Task: estimate the r2SCAN+rVV10 result for the reaction RuO3(OH)* + H2 → RuHO2(OH)2* on AlN(0001), with NH2 on three in four of the top Al atoms and NH3 on the rest, carrying the product of N-H* + RuO4 → N-RuO3(OH)* (in-plane cell area 1.00 nm²) (remark: the polar slab has an unscreened field; the reference surface relaxed to a lower form; the surface rearranged as it relaxed).
Answer: H–O separation at the saddle point for the bond that forms 1.26 angstrom, Ru–H separation at the saddle point for the bond that forms 1.97 angstrom, interatomic H–H distance at the TS for a bond that breaks 1.01 angstrom and lower bound on the saddle-point imaginary frequency 1824 cm-1